Calculated properties

At the optB86b-vdW on r²SCAN geometries level, germanium diffusion by exchange with a vacancy in trigonal Ta$_{2}$N (ditantalum nitride) in P$\bar{3}$1m (substituting for Ta, as a complex with a vacant Ta site) (remark: the same calculation in r2SCAN missed its lab check) shows an E$_{a}$ for diffusion at constant c$_{v}$ of 2.71 eV. According to RPBE on r²SCAN geometries, rhodium diffusion by exchange with a vacancy in hexagonal Ti$_{2}$AlN in P6$_{3}$/mmc (substituting for Al, as a complex with a vacant Al site) (remark: the same calculation in r2SCAN missed its lab check) has an E$_{a}$ for diffusion at constant c$_{v}$ of 0.81 eV. According to optB86b-vdW on r²SCAN geometries, Hf migration by the vacancy mechanism in MoP in P-6m2 (on Mo's site, paired with a vacancy of Mo) (remark: the same calculation in r2SCAN missed its lab check; a structure wasn't relaxed in its final electronic state; a saddle isn't fully relaxed) has an E$_{a}$ for diffusion at constant c$_{v}$ of 3.95 eV. At the PBEsol on r²SCAN geometries level, chromium diffusion by exchange with a vacancy in cubic IrAl in Pm$\bar{3}$m (substituting for Al, as a complex with a vacant Al site) (remark: the same calculation in r2SCAN missed its lab check) shows an E$_{a}$ for diffusion at constant c$_{v}$ of 3.53 eV. According to r2SCAN, sodium diffusion by exchange with a vacancy in cubic ZrC (zirconium carbide) in Fm$\bar{3}$m (substituting for Zr, as a complex with a vacant Zr site) (remark: this method missed its lab check) has an E$_{a}$ for diffusion at constant c$_{v}$ of 2.64 eV. According to r2SCAN, magnesium diffusion by exchange with a vacancy in cubic ScAl in Pm$\bar{3}$m (substituting for Sc, as a complex with a vacant Sc site) (remark: this method missed its lab check; the whole cell distorts, so it may depend on the cell's size; an upper bound) has an E$_{a}$ for diffusion at constant c$_{v}$ of 1.59 eV. At the optB86b-vdW on r²SCAN geometries level, nickel diffusion by exchange with a vacancy in hexagonal NbB$_{2}$ (niobium diboride) in P6/mmm (substituting for Nb, as a complex with a vacant Nb site) (remark: the same calculation in r2SCAN missed its lab check) shows an E$_{a}$ for diffusion at constant c$_{v}$ of 4.67 eV. At the r2SCAN level, palladium diffusion by exchange with a vacancy in orthorhombic Mo$_{2}$C (dimolybdenum carbide) in Pbcn (on the Mo site, paired with a V_Mo, axes a < c < b) (remark: this method missed its lab check) shows an E$_{a}$ for diffusion at constant c$_{v}$ of 2.38 eV. At the PBEsol on r²SCAN geometries level, gold diffusion by exchange with a vacancy in tetragonal Ru$_{2}$Al$_{3}$ in I4/mmm (substituting for Ru, as a complex with a vacant Ru site) (remark: the same calculation in r2SCAN missed its lab check; an upper bound) shows an E$_{a}$ for diffusion at constant c$_{v}$ of 3.15 eV. At the r2SCAN level, potassium diffusion by exchange with a vacancy in tetragonal Nb$_{4}$N$_{3}$ in I4/mmm (substituting for Nb, as a complex with a vacant Nb site) (remark: this method missed its lab check) shows an E$_{a}$ for diffusion at constant c$_{v}$ of 3.52 eV. At the RPBE on r²SCAN geometries level, yttrium diffusion by exchange with a vacancy in cubic Al$_{3}$Sc (scandium trialuminide) in Pm$\bar{3}$m (starting from an Y_Al–V_Al pair, whose minimum-energy arrangement puts Y on the Sc sublattice) (remark: the same calculation in r2SCAN missed its lab check) shows an E$_{a}$ for diffusion at constant c$_{v}$ of 0.85 eV. At the optB86b-vdW on r²SCAN geometries level, bismuth diffusion by exchange with a vacancy in cubic AuAl$_{2}$ (purple plague) in Fm$\bar{3}$m (substituting for Al, as a complex with a vacant Al site) (remark: the same calculation in r2SCAN missed its lab check; an upper bound) shows an E$_{a}$ for diffusion at constant c$_{v}$ of 0.29 eV.